DFT results

formula & system & theory & remark & result \\
\hline
methylated a-SiO2 (SiOCH model) with 2.8 Si-CH3 and 1.4 OH per nm² & reaction OH* + Hhfac → hfac* + H2O (Hhfac = hexafluoroacetylacetone (enol)), 1.45 nm² cell, gas at 10 Pa & transition-state theory on optB88-vdW//r²SCAN+rVV10 & r2SCAN+rVV10 missed its lab check on sticking probabilities; one patch of a glass that a learned potential made; the slab may have a lower form & log₁₀ of the net reaction rate per surface site (s⁻¹) at 150 °C, side reactions ignored -4.5; log₁₀ of the net reaction rate per surface site (s⁻¹) at 250 °C, side reactions ignored -3.9; log₁₀ of the net reaction rate per surface site (s⁻¹) at 350 °C, side reactions ignored -3.5; log₁₀ of the net reaction rate per surface site (s⁻¹) at 450 °C, side reactions ignored -3.2 \\
clean Cu(111) & reaction HfCp2Me2 → Hf(C5H5)Me2* + C5H5* (HfCp2Me2 = bis(cyclopentadienyl)dimethylhafnium), 0.88 nm² cell, gas at 10 Pa & transition-state theory on rev-vdW-DF2//r²SCAN+rVV10 & this method missed its lab check on sticking probabilities; crowded by its periodic images; the product can fall back, so it assumes a further step that takes 1 s; with estimated vibrations & log₁₀ of the net reaction rate per surface site (s⁻¹) at 150 °C, side reactions ignored -10.4; log₁₀ of the net reaction rate per surface site (s⁻¹) at 250 °C, side reactions ignored -10.5; log₁₀ of the net reaction rate per surface site (s⁻¹) at 350 °C, side reactions ignored -11.1; log₁₀ of the net reaction rate per surface site (s⁻¹) at 450 °C, side reactions ignored -11.5 \\
non-crystalline TiO2 with 4.1 surface OH groups per square nanometer & reaction O-H* + MoO2Cl2 → O-MoO2Cl* + HCl at a full inhibitor layer of butylphosphonic acid (bound by BuPO3H2 + OH* → PC4H10O3* + H2O; 3.4 per nm²), less one molecule per cell,, 1.46 nm² cell, gas at 10 Pa & transition-state theory on r²SCAN+rVV10 & not checked against measurements; a lower path may exist; an unconfirmed saddle; one patch of a glass that a learned potential made; the reference layer relaxed to a lower form; the separated products may be too high; with estimated vibrations & log₁₀ of the net reaction rate per surface site (s⁻¹) at 250 °C, side reactions ignored -7.9; log₁₀ of the net reaction rate per surface site (s⁻¹) at 400 °C, side reactions ignored -5.7; log₁₀ of the net reaction rate per surface site (s⁻¹) at 550 °C, side reactions ignored -4.3 \\
clean Ru(0001) & reaction Hf(OtBu)4 → Hf(OtBu)3* + OtBu* (Hf(OtBu)4 = tetrakis(tert-butoxo)hafnium), 1.57 nm² cell, gas at 10 Pa & transition-state theory on r²SCAN+rVV10 & this method missed its lab check on sticking probabilities; a lower path may exist; crowded by its periodic images; the saddle may be that of another motion & log₁₀ of the net reaction rate per surface site (s⁻¹) at 150 °C, side reactions ignored 4.1; log₁₀ of the net reaction rate per surface site (s⁻¹) at 250 °C, side reactions ignored 4.0; log₁₀ of the net reaction rate per surface site (s⁻¹) at 350 °C, side reactions ignored 3.9; log₁₀ of the net reaction rate per surface site (s⁻¹) at 450 °C, side reactions ignored 3.7 \\
clean Mo(110) & reaction MoOCl4 → MoOCl3* + Cl* at a full inhibitor layer of bis(dimethylamino)dimethylsilane (bound by SiMe2(NMe2)2 → SiC6H17N2* + ½ H2; 2.0 per nm²), less one molecule per cell,, 1.54 nm² cell, gas at 10 Pa & transition-state theory on optB88-vdW//r²SCAN+rVV10 & not checked against measurements; other bonds change too; with estimated vibrations & log₁₀ of the net reaction rate per surface site (s⁻¹) at 250 °C, side reactions ignored 4.2; log₁₀ of the net reaction rate per surface site (s⁻¹) at 400 °C, side reactions ignored 4.1; log₁₀ of the net reaction rate per surface site (s⁻¹) at 550 °C, side reactions ignored 4.0 \\
hydroxylated (-111) surface of monoclinic ZrO2, with 4.5 bridging OH groups per nm² & reaction Ru(tmm)(CO)3 → Ru(tmm)(CO)2* + CO (Ru(tmm)(CO)3 = tricarbonyl(trimethylenemethane)ruthenium) at a full inhibitor layer of butanethiol (bound by BuSH + OH* → C4H9S* + H2O; 3.0 per nm²), 1.33 nm² cell, gas at 10 Pa & transition-state theory on HSE06-D3(BJ)//r²SCAN+rVV10 & not checked against measurements; a spectator ligand has slipped on or left its metal; an unconfirmed saddle; the separated products may be too high; with estimated vibrations & log₁₀ of the net reaction rate per surface site (s⁻¹) at 150 °C, side reactions ignored -14.8; log₁₀ of the net reaction rate per surface site (s⁻¹) at 250 °C, side reactions ignored -12.1; log₁₀ of the net reaction rate per surface site (s⁻¹) at 350 °C, side reactions ignored -10.3 \\
amorphous InGaZnO4 with 6.9 OH per nm² & reaction O-H* + Hf(NMe2)4 → O-Hf(NMe2)3* + HNMe2 (Hf(NMe2)4 = tetrakis(dimethylamido)hafnium) at a full inhibitor layer of (dimethylamino)trimethylsilane (bound by SiMe3(NMe2) + H* → SiC3H9* + C2H7N; 3.4 per nm²), 1.16 nm² cell, gas at 10 Pa & transition-state theory on rev-vdW-DF2//r²SCAN+rVV10 & not checked against measurements; a surface atom is drawn up, over an unknown barrier; an unconfirmed saddle; one patch of a glass that a learned potential made; the slab has a lower form; with estimated vibrations & log₁₀ of the net reaction rate per surface site (s⁻¹) at 150 °C, side reactions ignored -31.1; log₁₀ of the net reaction rate per surface site (s⁻¹) at 250 °C, side reactions ignored -26.3; log₁₀ of the net reaction rate per surface site (s⁻¹) at 350 °C, side reactions ignored -23.0 \\
amorphous Si3N4 surface with 4.3 NH2 nm⁻² and 4.3 NH nm⁻² & reaction [C5H9O2]* + MoCl5 → Cl* + [C5H9O2]MoCl4 at a full inhibitor layer of pivalic acid (bound by tBuCOOH + NH2* → C5H9O2* + NH3; 3.4 per nm²), 1.16 nm² cell, gas at 10 Pa & transition-state theory on rev-vdW-DF2//r²SCAN+rVV10 & not checked against measurements; from a constrained structure, not a true saddle; its edge-sharing tetrahedra may be unusually reactive; one patch of a glass that a learned potential made; the final products' energy is unknown; the slab has a lower form; with estimated vibrations & log₁₀ of the net reaction rate per surface site (s⁻¹) at 250 °C, side reactions ignored -52.1; log₁₀ of the net reaction rate per surface site (s⁻¹) at 400 °C, side reactions ignored -40.9; log₁₀ of the net reaction rate per surface site (s⁻¹) at 550 °C, side reactions ignored -33.8 \\
AlN(0001) with 3/4 ML NH2 and 1/4 ML NH3 on the top-layer Al atoms & reaction N-H* + Ru(EtCp)(dmpd) → N-Ru(EtCp)* + Hdmpd (Ru(EtCp)(dmpd) = (2,4-dimethylpentadienyl)(ethylcyclopentadienyl)ruthenium), 1.00 nm² cell, gas at 10 Pa & transition-state theory on r²SCAN+rVV10 & this method missed its lab check on sticking probabilities; a higher saddle may lie on the way; crowded by its periodic images; the polar slab has an unscreened field & log₁₀ of the net reaction rate per surface site (s⁻¹) at 150 °C, side reactions ignored -25.2; log₁₀ of the net reaction rate per surface site (s⁻¹) at 250 °C, side reactions ignored -20.6; log₁₀ of the net reaction rate per surface site (s⁻¹) at 350 °C, side reactions ignored -17.5; log₁₀ of the net reaction rate per surface site (s⁻¹) at 450 °C, side reactions ignored -15.2 \\
clean Ta(110) & reaction BuSH → SBu* + H* (by S-H scission; BuSH = butanethiol), 1.23 nm² cell, gas at 10 Pa & transition-state theory on rev-vdW-DF2//r²SCAN+rVV10 & this method missed its lab check on sticking probabilities; an upper limit; no saddle was found & log₁₀ of the net reaction rate per surface site (s⁻¹) at 150 °C, side reactions ignored 4.4; log₁₀ of the net reaction rate per surface site (s⁻¹) at 250 °C, side reactions ignored 4.4; log₁₀ of the net reaction rate per surface site (s⁻¹) at 350 °C, side reactions ignored 4.3; log₁₀ of the net reaction rate per surface site (s⁻¹) at 450 °C, side reactions ignored 4.3 \\
clean W(110) & reaction Hf(NEtMe)4 → Hf(NEtMe)3* + NEtMe* (Hf(NEtMe)4 = tetrakis(ethylmethylamido)hafnium) at a full inhibitor layer of butanethiol (bound by BuSH → C4H9* + S* + ½ H2; 2.7 per nm²), 1.48 nm² cell, gas at 10 Pa & transition-state theory on rev-vdW-DF2//r²SCAN+rVV10 & not checked against measurements; its electronic state is in doubt; the inhibitors move aside, over an unknown barrier; the product can fall back, so it assumes a further step that takes 1 s; with estimated vibrations & log₁₀ of the net reaction rate per surface site (s⁻¹) at 150 °C, side reactions ignored -30.4; log₁₀ of the net reaction rate per surface site (s⁻¹) at 250 °C, side reactions ignored -28.5; log₁₀ of the net reaction rate per surface site (s⁻¹) at 350 °C, side reactions ignored -27.2 \\
clean Co(0001) & reaction CoCp2 → Co(C5H5)* + C5H5* (CoCp2 = bis(cyclopentadienyl)cobalt) at a full inhibitor layer of aniline (bound by aniline → C6H6N* + ½ H2; 2.0 per nm²), 1.47 nm² cell, gas at 10 Pa & transition-state theory on r²SCAN+rVV10 & not checked against measurements; a surface atom is drawn up, over an unknown barrier; an upper limit; from a constrained structure, not a true saddle; the final products' energy is unknown; the true top may be higher; with estimated vibrations & log₁₀ of the net reaction rate per surface site (s⁻¹) at 150 °C, side reactions ignored -21.6; log₁₀ of the net reaction rate per surface site (s⁻¹) at 250 °C, side reactions ignored -17.7; log₁₀ of the net reaction rate per surface site (s⁻¹) at 350 °C, side reactions ignored -15.1 \\